Computed values

compound, symmetry, theory, density [g/cm³], energy above competing phases [meV/atom], cohesive energy [eV/atom], observed
nickel diiodide, P-3m1, r²SCAN+rVV10, 5.91, -179, 2.94, "NiI2 (R-3m): cohesive energy = 2.48 eV per atom (heats of formation); NiI2 (hexagonal, R-3m): density = 5.83 g/cm³"
BBe2NO2, P3m1, DFT-PBE, 3.14, 96, 6.35, -